* GeCO4 (I-4): SCAN0 calculated direct band gap 8.545 eV
* K2CdSiS4 (I-42m): r²SCAN E_form -1.04 eV/atom
* Mg6RhPt5 (Cmmm), -3% strain applied along the [010] axis: r²SCAN DOS near E_F (about ±0.4 eV) 0.252 states/eV per atom, E_strain 3.560 meV atom⁻¹, axial stress under uniaxial loading (tensile positive) -2.260 GPa
* W3Pt2Ni (P4/mmm): HSE03 calculated E_g 0.00 eV